Calculated properties

gaseous BCl2(NMe2) by PBE0-D3(BJ) → d_B-Cl (central atom-ligand bond) 1.769 Å, d_B-N (central atom-ligand bond) 1.387 Å, partial charge on the central B from IAO population analysis 0.22 e, atoms-in-molecules (AIM) charge of the central B atom 2.11 e
unmodified WO3(001) in the monoclinic phase, ordered monolayer of the carboxylic acid C5H10O2 (R-COOH → RCOO* + H*, R = butyl, H* on a surface anion), 3.69 × 10¹⁴ molecules/cm², 2 per cell by rev-vdW-DF2 (remark: protons moved, so the layer isn't quite the equation's product) → n(gauche) for the tail bonds 0 per cell, average number of bonds anchoring the adsorbate to the surface 1 per molecule, mean molecule–substrate oxygen–tungsten bond distance 2.25 Å
bare C54-TiSi2(001), etch step CF4(g) → CF3 (on 1 Si and 1 Ti) + F (on 1 Ti) (CF4 breaking its C-F bond), 1.57 nm² slab cell by RPBE//r²SCAN+rVV10 (remark: not checked against measurements; the surface is metastable, as it has a lower form) → binding energy of the reactant on the surface before reaction (negative if bound) 0.17 eV, energy of reaction, separated reactants to product -1.81 eV
amorphous InGaZnO_x (In/Ga/Zn molar ratio 3/1/2), O atom (bonded to 2 In and 1 Zn; 3.81 Å from the defect) at an O vacancy (charge +2; the missing O was bonded to 2 In and 2 Zn; nearest metals Zn at 2.1 Å, In at 2.4 Å, In at 2.5 Å, Zn at 2.5 Å and In at 3.2 Å) by r²SCAN (remark: such values missed their lab check; a learned potential made the glass; the sign means little, as η is near 1) → ¹⁷O quadrupole coupling constant (C_Q) -3.41 MHz, EFG tensor asymmetry 0.96
isolated slab with 8 metal-atom layers built from bulk ferroelectric Pca21 HfO2 in the (011) orientation, polarization along c, H2O adsorbed on both sides, 1 per side per 37 Å² surface cell by one-shot HSE06 on r²SCAN+rVV10 orbitals and geometries (remark: this method missed its lab check; sensitive to the arrangement of H; the k-mesh can miss a band edge) → IE from the bulk valence band edge (P⁺ face) 6.58 eV, bulk-referenced ionization potential of the negatively polarized surface 8.98 eV
vapor-phase elimination of atomic H from S(O)H2 to give S(O)H by r²SCAN-D4//ωB97X-D3(BJ) (remark: not checked against measurements) → ΔE_diss(0 K) 2.30 eV
low-density amorphous InGaZnO4 (5.24 g/cm³), O atom (bonded to 1 In and 3 Zn; 3.44 Å from the defect) at an O vacancy (charge 0; the missing O was bonded to 2 Ga and 1 Zn; nearest metals Zn at 1.4 Å, Ga at 1.7 Å, Ga at 2.8 Å, Ga at 3.6 Å and In at 3.7 Å) by r²SCAN (remark: not checked against measurements; a learned potential made the glass; with the core hole its sign may differ) → O 1s binding energy shift in the initial-state approximation, relative to the O mean in the pristine film 0.43 eV, initial-state O 1s core-level shift (CLS) from the same atom's binding energy in the pristine structure 0.10 eV
clean Pt(111) surface after uptake of 1.2 I atoms/nm², reaction 1/2 I2(g) → I(surface), 0.80 nm² slab cell by rev-vdW-DF2//r²SCAN+rVV10 (remark: r2SCAN+rVV10 missed its lab check; r2SCAN+rVV10's magnetism here may be an artefact) → mean ΔE_rxn from zero up to this coverage -1.84 eV
gas-phase dissociative electron attachment e⁻ + TaCl4(OPh) → TaCl3(OPh)⁻ + Cl by B2GP-PLYP-D3(BJ)//ωB97X-D3(BJ) (remark: not checked against measurements) → reaction threshold energy from thermochemistry at 0 K 2.33 eV
homogeneous gas reaction in which WO2Cl2 and Si2H6 swap ligands to yield WH(O)2Cl and SiH3SiH2Cl by transition-state theory with Eckart tunneling on PW6B95-D3(BJ)//ωB97X-D3(BJ) (remark: not checked against measurements) → log10 of the bimolecular rate constant in cm³/(molecule·s) at 100 °C (high-pressure limit) -28.0, log10 of the bimolecular rate constant in cm³/(molecule·s) at 200 °C (high-pressure limit) -25.2, log10 of the bimolecular rate constant in cm³/(molecule·s) at 300 °C (high-pressure limit) -23.3, log10 of the bimolecular rate constant in cm³/(molecule·s) at 400 °C (high-pressure limit) -22.0
CH2C(N)NH* dissociation to CH2C(N)N* + H* on the NiSi(111) surface exposing both Ni and Si by rev-vdW-DF2 (remark: this method missed its lab check; the surface itself rearranges) → energy barrier for the surface reaction from the adsorbed initial state 1.47 eV
B2 PdBe by r²SCAN (remark: not checked against measurements; the lattice has imaginary phonons at 295 K in one or more functionals) → ρλ at constant λ 7.97 ×10⁻¹⁶ Ω m²